When an atomically thin sheet of monoclinic SnInS2Br (space group P2_1/m, monoclinic) (2L) is calculated with SCAN, the ionization energy is 6.42 eV.

When the (100) surface of YAgSe2 (space group P-421m) (13.2 Å film) is calculated with hybrid DFT (HSE06), the ionization energy is 6.44 eV.

When a (001)-oriented orthorhombic LaAuS2 surface (space group Pmma, orthorhombic) (film 5.8 angstroms in thickness) is calculated with DFT (PBEsol), the ionization energy is 4.23 eV.

When a (101)-oriented ThCr2Si2-type RbCo2Se2 surface (film 11.0 angstroms in thickness) is calculated with hybrid DFT (HSE06), the ionization energy is 4.63 eV.